First-principles data

We ran optB88-vdW//r2SCAN+rVV10 on the reaction [C4H10N]* + HfCl4 → Cl* + [C4H10N]HfCl3 at a full inhibitor layer of butylamine (bound by BuNH2 → C4H10N* + ½ H2; 6.1 per nm²), less one molecule per cell, on bare Cu(111) (1.48 nm² cell) (remark: not checked against measurements) and found that its ΔEr for forming the adsorbed products from the non-interacting reactants is -1.17 eV and its reaction energy between isolated reactants and isolated products is -0.07 eV.